| Crystal | Symmetry | System | Functional | Remark | Result | experimental value |
|---|---|---|---|---|---|---|
| Ti3Fe2Zn | P4/mmm | - | AM05 | - | density of states within about 0.4 eV of the Fermi level 0.663 states/eV per atom | - |
| AgAl3 | C2/c | - | N12 | - | volume 16 Å³/atom | - |
| Ba2TiNbO6 | Fm-3m | external pressure of 6 GPa | PBEsol | - | calculated band gap 0.0 eV | - |
| Ba2ZnO2ClBr | I4mm | - | PBEsol | - | mean electron mass 0.35 m_e | - |
| ZrTaFe2 | P4/mmm | - | rMS-RPBEl | - | density of states within about 0.2 eV of the Fermi level 0.627 states/eV per atom; mean Fermi velocity 4.042 10⁵ m/s; spin polarisation near the Fermi level 59.75 %; largest spin moment on one atom 1.090 μB | - |
| trilithium antimonide | Fm-3m | - | PBEsol | - | lattice constant a 6.491 Å; density 3.463 g/cm³; mean distance to the nearest neighbour 2.811 Å; mean distance from Sb to its 8 nearest neighbours 2.811 Å | a = 6.572 Å (β, BiF3 type), density 3.34 g/cm³ (β, BiF3 type, X-ray density) |
| Zn5InTe | P4/mmm | - | r2SCAN+rVV10 | - | volume 19 Å³/atom | - |
| RbN3 | I4/mcm | on the lattice of KN3 | DD-RSH-CAM | - | calculated smallest direct gap 7.748 eV | - |
| MgTi2O4 | Fd-3m | +2% uniaxial strain along [001], other dimensions held | PBEsol | - | density of states within about 0.4 eV of the Fermi level 0.592 states/eV per atom; energy relative to the unstrained cell 3.256 meV/atom; uniaxial stress, positive in tension 4.821 GPa | - |
| Sr6Se3TeS2 | C2/m | - | PET-OMAD-S (machine-learned potential) | without LO-TO splitting | top optical phonon 203 cm-1 | - |
| TaRh | Pmma | keeping the MoRh lattice | PBEsol | without LO-TO splitting | top optical phonon 254 cm-1 | - |
| LiAgSe | Pmn21 | - | M06 | - | calculated band gap 2.4 eV | - |